Computed values

- Mo atom inserted into amorphous Na2Si2O5, q = 0, average of the lowest-energy sites of the cells: r²SCAN (remark: a learned potential made the glass) atoms-in-molecules (AIM) charge on Mo 1.25 e, total spin moment M_tot 2 μ_B
- bare (110)-oriented molybdenum surface, surface Mo atom (bonded to 10 Mo, and to Ta of the adsorbate; level with the adsorbate-free surface's top heavy atom) beside intact adsorbed Ta(NtBu)(NEt2)3, surface coverage 0.65 nm⁻²: r²SCAN on r²SCAN+rVV10 geometries Mo Bader charge (ground state) -0.13 e, QTAIM charge of Mo in the presence of the core hole, including the hole's charge -0.59 e
- 2H-MoS2 (space group P63/mmc), (Re_Mo + C_S) complex, 2H polytype, at the measured lattice, charge -1, atom: Mo with 1 C at 2.05 Å and 5 S at 2.41 to 2.42 Å, 2.1 Å from the defect: r²SCAN net Bader charge on Mo in the ground state 1.32 e, defect-induced change in the Bader charge on molybdenum 0.06 e
- Ni2Si (space group Pnma), Mo diffusion by exchange with a vacancy, Ni sublattice, paired with V_Ni, lattice parameters b < a < c: r²SCAN Bader charge on Mo at the saddle point 0.40 e, local magnetic moment on Mo in the transition state 0 μ_B, relaxation volume at the saddle point 7.6 Å3, minimum Mo-Si distance at the transition state 2.39 Å, minimum Mo-Ni distance at the transition state 2.60 Å
- NiSi (space group Pnma), added Mo atom, having taken the site of one Ni, which it pushed off: r²SCAN partial charge on molybdenum from Bader analysis 0.16 e, Mo site moment, m(Mo) 0 μ_B, relaxation volume ΔV_rel 20.2 Å3, nearest Mo–Si separation 2.38 Å, nearest Mo–Ni separation 2.74 Å